Relaxed structures from a DFT study of the reaction CO* → C* + O* on Mo(110) precovered with 6.2 Br per nm²

They can include metastable forms and reference structures, such as a clean host or a free molecule. Learned potentials proposed many of the starting structures, and made any amorphous part.

A slab (Br7Mo64), relaxed in rev-vdW-DF2 with the first 32 atoms held:
71
Lattice="10.9074 0 0 -3.6358 10.2836 0 0 0 22.5" pbc="T T F"
Mo 0 0 6
Mo 2.727 0 6
Mo 5.454 0 6
Mo 8.181 0 6
Mo -0.909 2.571 6
Mo 1.818 2.571 6
Mo 4.545 2.571 6
Mo 7.272 2.571 6
Mo -1.818 5.142 6
Mo 0.909 5.142 6
Mo 3.636 5.142 6
Mo 6.363 5.142 6
Mo -2.727 7.713 6
Mo 0 7.713 6
Mo 2.727 7.713 6
Mo 5.454 7.713 6
Mo 0.909 1.285 8.226
Mo 3.636 1.285 8.226
Mo 6.363 1.285 8.226
Mo 9.089 1.285 8.226
Mo 0 3.856 8.226
Mo 2.727 3.856 8.226
Mo 5.454 3.856 8.226
Mo 8.181 3.856 8.226
Mo -0.909 6.427 8.226
Mo 1.818 6.427 8.226
Mo 4.545 6.427 8.226
Mo 7.272 6.427 8.226
Mo -1.818 8.998 8.226
Mo 0.909 8.998 8.226
Mo 3.636 8.998 8.226
Mo 6.363 8.998 8.226
Mo 6.377 5.132 10.409
Mo -0.002 0.002 10.482
Mo 5.455 0.002 10.475
Mo 8.164 0.01 10.452
Mo -0.895 2.561 10.471
Mo 1.815 2.572 10.482
Mo 4.541 2.582 10.45
Mo 7.287 2.572 10.471
Mo 3.626 5.149 10.48
Mo 9.093 5.127 10.471
Mo 0.894 5.154 10.452
Mo -0.002 7.71 10.475
Mo 2.739 7.704 10.454
Mo 5.444 7.719 10.48
Mo 8.169 7.713 10.45
Mo -0.894 10.273 10.451
Mo 4.634 6.364 12.54
Mo 0.95 8.969 12.546
Mo 0.968 1.244 12.571
Mo 6.339 1.321 12.562
Mo 2.662 3.885 12.571
Mo 8.108 3.907 12.562
Mo -0.951 6.438 12.562
Mo 6.314 9.05 12.571
Mo 3.64 1.296 12.738
Mo 9.094 1.281 12.742
Mo 5.462 3.818 12.659
Mo 0.006 3.853 12.742
Mo 1.814 6.421 12.738
Mo 7.31 6.432 12.659
Mo -1.827 8.991 12.738
Mo 3.64 9.004 12.738
Br 7.398 0.544 14.802
Br -0.145 2.031 14.783
Br 3.935 3.181 14.773
Br 0.135 5.698 14.802
Br 3.511 7.158 14.752
Br 7.402 8.084 14.773
Br -0.17 9.761 14.768
